Simulation summary

AlSbO$_{3}$ [P2$_{1}$/c, monoclinic] | HSE06 | heat of formation: -2.13 eV/atom
KTa3S6 [P-62m] | r2SCAN | heat of formation: -1.38 eV/atom
BaGaBi$_{2}$ [Cmcm, orthorhombic] | r2SCAN | heat of formation: -0.52 eV/atom
HfTa3Si2 [Fmm2] | r2SCAN | heat of formation: -0.64 eV/atom
Sc$_{3}$NiSi$_{3}$ [C2/m, monoclinic] | r2SCAN | heat of formation: -0.89 eV/atom
Na$_{6}$PdF$_{8}$ [Fm$\bar{3}$m, cubic] | HSE06 | heat of formation: -2.54 eV/atom
YAlO3 [Pnma] | r2SCAN+U | heat of formation: -3.73 eV/atom [experimental value: formation enthalpy = -1813.4 kJ/mol (perovskite, 298 K)]
SmBi$_{3}$S$_{6}$ [P2$_{1}$/m, monoclinic] | r2SCAN+rVV10 | heat of formation: -0.94 eV/atom